- Mg₃In₂Ge₃N₈ (P4̄), sodium at the magnesium position (Na_Mg) (site 1 of 2), 1/6 substitution: GGA-PBEsol net spin magnetic moment per cell 1 Bohr magnetons, max. atomic spin moment ms 0.352 Bohr magnetons
- AgCuAu2Sn2 (Cmme), (010) surface, 19.9 Å film: LDA electronic DOS in a window of about ±0.2 eV centered on the Fermi energy 0.378 states/eV per atom
- BaAuZn₂Ga (Fmm2): r²SCAN+D4 V/N 22 A^3/atom
- AgCl (R3m), (11-20) surface, 4.2 Å film: HSE12 (remark: doubtful: it includes the strain energy of another functional's geometry) surface formation energy 0.1 J/m^2
- YPo (Fm-3m), (001) surface, 9.4 Å film: r²SCAN (remark: doubtful) workfunction 2.8 eV
- Cs2KRbIn4O4 (P1): MACE-MPA-0 (machine-learned potential) K0 17 GPa
- ordered Ag₂Si₀.₅Ge₀.₅S₃ (Cm): r²SCAN V/N 22 A^3/atom
- AgCu₂SbSe₄ (I4̄2m): HSE electronic DOS in a window of about ±0.4 eV centered on the Fermi energy 0.026 states/eV per atom
- NbFeB4 (P6/mmm), neutral Fe vacancy, 24-atom cell: LDA electronic DOS in a window of about ±0.4 eV centered on the Fermi energy 0.368 states/eV per atom
- (100)-oriented ScZr₂Au₆ surface (C2/m), thickness t = 6.5 Å: HSE electronic DOS in a window of about ±0.2 eV centered on the Fermi energy 0.457 states/eV per atom
- Ta₄HfV₃C₆ (P1): GGA-PBEsol formation energy per atom -0.7 eV atom⁻¹
- InNiSn (F4̄3m): HSE electronic DOS in a window of about ±0.4 eV centered on the Fermi energy 0.289 states/eV per atom
- ordered AuIn₀.₅Al₀.₅Te₂ (I4̄2m): r²SCAN K0 52 GPa
- EuAuAs (P63/mmc), Ge substituting for As, 1 in 8: GGA-PBEsol length of lattice vector a 4.421 Å, cell length c 7.984 Å, mean dopant–neighbour distance over the 3 closest atoms 2.501 Å, volume change per atom -0.010 %
- ScCuGe (P-62m), (10-10) surface, 16.7 Å film: HSE workfunction 3.0 eV
- WAl₅ (P6₃22), iron at the aluminum position (Fe_Al) (site 2 of 3), 1/40 substitution: GGA-PBEsol (remark: doubtful) substitution energy 0.6 eV
- Y₈C₃N (R3̄m), neutral antisite nitrogen on the carbon sublattice (N_C), 24-atom cell, μi = μi(pure element): MACE-MPA-0 (machine-learned potential) energy of formation -2.4 eV
- NbWSnS₆, two-dimensional structure: mBEEF workfunction 6.1 eV
- Zr₂IrPtSi₂ (Pmn2₁): PET-OMAD-S (machine-learned potential) formation energy per atom -1.2 eV atom⁻¹
- Cr5Rh (P4/mmm), Mo substituting for Cr (13-fold site), 1 in 20: r²SCAN (remark: doubtful) length of lattice vector a 2.979 Å, cell length c 9.057 Å, mean dopant–neighbour distance over the 13 closest atoms 2.755 Å, volume change per atom 1.329 %
- AuSb₃Se₃ (P2₁/m): HISS electronic DOS in a window of about ±0.4 eV centered on the Fermi energy 0.263 states/eV per atom
- L21 TiPd₂Sn, platinum at the palladium position (Pt_Pd), 1/16 substitution: PET-OMat-S (machine-learned potential) substitution energy -0.1 eV
- (110)-oriented CsCl-type CaPd surface (Pm3̄m), thickness t = 9.8 Å: HISS workfunction 3.0 eV
- VOs (Pm3̄m): OFR2 (remark: doubtful: a missing or small moment may come from starting with too little spin, or none) electronic DOS in a window of about ±0.4 eV centered on the Fermi energy 1.251 states/eV per atom
- AuNi₅Se₈ (I4̄m2): rev-vdW-DF2 electronic DOS in a window of about ±0.4 eV centered on the Fermi energy 0.628 states/eV per atom
- Nb₂Ir₂In (P4/mbm): HSE electronic DOS in a window of about ±0.4 eV centered on the Fermi energy 0.402 states/eV per atom
- platinum monoboride, thin (112̄0)-oriented layer, ca. 9 Å thick, outermost platinum exchanged for palladium: HSE (remark: doubtful) electronic DOS in a window of about ±0.2 eV centered on the Fermi energy 0.154 states/eV per atom
- AgCdAlTe₃ (Cm): GGA-PBEsol Debye temperature from elastic constants 177.9 K
- (110)-oriented CaSc₄Ga₅ surface (P4/mmm), thickness t = 9.5 Å: GGA-PBEsol electronic DOS in a window of about ±0.2 eV centered on the Fermi energy 0.608 states/eV per atom
- URuGa (P-62m), (10-10) surface, 11.6 Å film: r²SCAN magnetization M 0.7 μB/atom
- AgSnBi (F4̄3m), neutral tin self-interstitial (Snᵢ), 24-site supercell: r²SCAN maximum displacement of a host atom from its unrelaxed position 0.147 Å
- (101)-oriented MgSc₃Au₂ surface (P4/mmm), thickness t = 13.0 Å: MS-B86bl (remark: doubtful: it includes the strain energy of another functional's geometry) surface formation energy 1.3 J/m^2